MgZnSi2N4 [Pc], [010]–[001] shear strain: +5.4% by HSE06@PBE → calculated minimum vertical band gap 5.177 eV
HfTiZr2O8 [I-42m] by DFT (r2SCAN) → hole effective mass m_h* harmonically averaged over directions 1.667 m_0
Al2PSb [R3m] by DFT (PBEsol) → calculated E_g 0.42 eV
HfZr2Nb2N5 [Immm], +2% biaxial strain in the (001) plane by DFT (PBEsol) → unit-cell parameter a 3.211 Å, unit-cell parameter b 4.566 Å, cell length c 15.60 Å, crystal density 8.958 g/cm3, mean NN distance 2.222 Å, shortest Nb nearest-neighbour distance 2.196 Å